PW6B95-D3(BJ)//ωB97X-D3(BJ) gives the product complex for the gas-phase ligand-exchange reaction WOCl4 + Zn(C2H5)2 → WO(C2H5)Cl3 + Zn(C2H5)Cl (total electron spin 0) (remark: not checked against measurements) a H(298 K) − ΣH(free reactants, 298 K) of -134.1 kJ/mol.
r2SCAN-D4//ωB97X-D3(BJ) gives the reactant complex of the gas-phase reaction Hf(N(CH3)2)3Cp + SiH3OH → Hf(N(CH3)2)3(OSiH3) + CpH (singlet; second reactant: a molecular model of a lone silanol, in its smallest model; surface modeled: silica) (remark: not checked against measurements) a H(298 K) − ΣH(free reactants, 298 K) of -51.2 kJ/mol.
PW6B95-D3(BJ)//ωB97X-D3(BJ) gives the product complex of the gas-phase silylation Pt(CH2CHCH2)2 + Si2H6 → Pt(CH2CHCH2)(SiH3) + SiH3CH2CHCH2 (singlet) (remark: not checked against measurements) a H(298 K) − ΣH(free reactants, 298 K) of -105.0 kJ/mol.
ωB97M-V//ωB97X-D3(BJ) gives the product complex for the gas-phase ligand-exchange reaction AlH(CH3)2 + SiCl4 → AlH(CH3)Cl + SiCl3CH3 (total electron spin 0) (remark: not checked against measurements) a H(298 K) − ΣH(free reactants, 298 K) of -131.1 kJ/mol.
PW6B95-D3(BJ)//ωB97X-D3(BJ) gives the reactant complex of the gas-phase abstraction Ir(EtCp)(cod) + CH3 → Ir(cyclo[C(CHCH3)CHCHCHCH])(cod) + CH4 (doublet; cod: 1,5-cyclooctadiene) (remark: not checked against measurements) a H(298 K) − ΣH(free reactants, 298 K) of -4.2 kJ/mol.
ωB97M-V//ωB97X-D3(BJ) gives the product complex of the gas-phase ligand exchange SnCl2 + Si2H6 → SnHCl + SiH3SiH2Cl (singlet) (remark: not checked against measurements) a H(298 K) − ΣH(free reactants, 298 K) of 22.6 kJ/mol.
r2SCAN-D4//ωB97X-D3(BJ) gives an intermediate in the gas-phase formation of Al(C2H5)2(CH3) and Al(C2H5)(CH3)2 from Al(C2H5)3 and Al(CH3)3 via ligand exchange (S = 0, new bonds formed and old bonds not yet broken) (remark: not checked against measurements) a H(298 K) − ΣH(free reactants, 298 K) of -98.9 kJ/mol.
r2SCAN-D4//ωB97X-D3(BJ) gives an intermediate in the gas-phase formation of Hf(CH3O)3(CH3) and Al(CH3O)(CH3)2 from Hf(CH3O)4 and Al(CH3)3 via ligand exchange (S = 0, new bonds formed and old bonds not yet broken) (remark: not checked against measurements) a H(298 K) − ΣH(free reactants, 298 K) of -121.6 kJ/mol.
PW6B95-D3(BJ)//ωB97X-D3(BJ) predicts that the reactant adduct in the vapor-phase ligand-exchange step TaF5 + SiH2I2 → TaF4I + SiH2FI (total electron spin 0) (remark: not checked against measurements) has a H(298 K) − ΣH(free reactants, 298 K) of -30.4 kJ/mol.
PW6B95-D3(BJ)//ωB97X-D3(BJ) predicts that the encounter complex in the gas-phase protolytic reaction of MoOCl4 with N2H4 yielding MoO(NH2NH)Cl3 and HCl (total electron spin 0) (remark: not checked against measurements) has a H(298 K) − ΣH(free reactants, 298 K) of -88.0 kJ/mol.
PW6B95-D3(BJ)//ωB97X-D3(BJ) gives the entrance-channel complex of the protolysis Zn(C2H5)2(g) + CH3CH(CH3)OH(g) → Zn(CH3CH(CH3)O)(C2H5)(g) + C2H6(g) (total electron spin 0) (remark: not checked against measurements) a H(298 K) − ΣH(free reactants, 298 K) of -28.9 kJ/mol.
r2SCAN-D4//ωB97X-D3(BJ) predicts that the pre-reactive complex for the oxidative addition reaction RhCl(CO)2 + HI → RhHClI(CO)2 in the gas phase (total electron spin 0) (remark: not checked against measurements) has a H(298 K) − ΣH(free reactants, 298 K) of -73.5 kJ/mol.
PW6B95-D3(BJ)//ωB97X-D3(BJ) predicts that the pre-reactive complex in the gas-phase reaction of WCl5 with SiF(OSiH3)3 to give WCl4F and SiCl(OSiH3)3 (doublet; second reactant: a molecular model of a fluoride; surface modeled: silica) (remark: not checked against measurements; strong spin-orbit coupling is left out) has a H(298 K) − ΣH(free reactants, 298 K) of -47.8 kJ/mol.
ωB97M-V//ωB97X-D3(BJ) gives the reactant complex of the gas-phase protolysis AlCl3 + N2H4 → Al(NH2NH)Cl2 + HCl (singlet) (remark: not checked against measurements) a H(298 K) − ΣH(free reactants, 298 K) of -163.6 kJ/mol.
PBE0-D3(BJ)//ωB97X-D3(BJ) gives the product complex of the gas-phase reaction Hf(MeCp)2(CH3)2 + HOSiH2OSiH2OH → Hf(OSiH2OSiH2OH)(MeCp)(CH3)2 + MeCpH (singlet; second reactant: a molecular model of a pair of neighbouring silanols; surface modeled: silica; MeCpH: 1-methylcyclopentadiene) (remark: not checked against measurements) a H(298 K) − ΣH(free reactants, 298 K) of -53.7 kJ/mol.
PBE0-D3(BJ)//ωB97X-D3(BJ) gives the reactant complex of the gas-phase reaction Al(CH3CH(CH3)O)(CH3)2 + Si(OCH3)(OSiH3)3 → Al(CH3CH(CH3)O)(CH3O)(CH3) + Si(CH3)(OSiH3)3 (singlet; second reactant: a molecular model of a methoxy group; surface modeled: silica) (remark: not checked against measurements) a H(298 K) − ΣH(free reactants, 298 K) of -96.1 kJ/mol.